Computed values

Crystal & Space group & Method & Bulk modulus B$_0$ [GPa] \\
\hline
Cu$_3$Fe$_2$O$_6$ & No. 229 & r2SCAN+U & 120 \\
Mg$_2$MnVO$_4$ & No. 10 & r²SCAN & 171 \\
MnRhB & No. 62 & r²SCAN & 193 \\
Sc$_2$Au$_4$ZnAl & No. 123 & r²SCAN & 125 \\
Li$_5$Fe$_2$N$_4$ & No. 23 & r²SCAN & 91 \\
NaLiS & No. 189 & r2SCAN+rVV10 & 41 \\
Nb$_2$FeB$_2$ & No. 127 & r²SCAN & 247 \\
MnGa$_3$ & No. 136 & r²SCAN & 81 \\